amorphous In-Ga-Zn oxide (In:Ga:Zn = 1:3:2), O atom (neighbours Ga at 1.82 Å (which has 3 O), Ga at 1.87 Å (4 O), Ga at 1.98 Å (4 O); 2.84 Å from the defect) at an O vacancy holding one H (charge +1; as H on metal; the missing O was bonded to 2 Ga and 1 Zn; nearest metals Ga at 2.0 Å, Ga at 2.0 Å, Zn at 2.9 Å, Ga at 3.2 Å and Ga at 3.3 Å) by r²SCAN (remark: such values missed their lab check; a learned potential made the glass) -> quadrupole coupling C_Q of ¹⁷O 5.15 MHz, field-gradient asymmetry η 0.38